Simulation summary

InAsO4 in Pbcn, orthorhombic
functional: DFT-r2SCAN
calculated VBM–CBM gap: 2.41 eV

Sn2BF7 in Pnma, orthorhombic
functional: DFT-r2SCAN
calculated VBM–CBM gap: 4.81 eV

LiB6N4 in P-3, trigonal
functional: DFT-r2SCAN
calculated VBM–CBM gap: 0.00 eV

orthorhombic BiSbSe3 in Pnma
functional: DFT-HSE06
calculated VBM–CBM gap: 1.17 eV

OsAsP in P2_1/c, monoclinic
functional: DFT-r2SCAN
calculated VBM–CBM gap: 0.85 eV

TcW7Lu15PbO48 in P1, triclinic
functional: r2SCANh
calculated VBM–CBM gap: 1.40 eV

CdBiO2Cl in P4mm, tetragonal
functional: DFT-HSE06
calculated VBM–CBM gap: 2.97 eV

Ti2O3F2 in Cmmm, orthorhombic
functional: DFT-HSE06
calculated VBM–CBM gap: 4.27 eV

W2Mn4Fe8Si4Bi5 in Cmmm, orthorhombic
functional: DFT-r2SCAN
calculated VBM–CBM gap: 0.00 eV

VGaO4 in Cmcm, orthorhombic
functional: HSEsol
calculated VBM–CBM gap: 4.96 eV

Ga3Mg3N5 in P2/m, monoclinic
functional: DFT-HSE06
calculated VBM–CBM gap: 2.37 eV

ZrAl2Te4 in R3m, rhombohedral
functional: DFT-HSE06
calculated VBM–CBM gap: 0.00 eV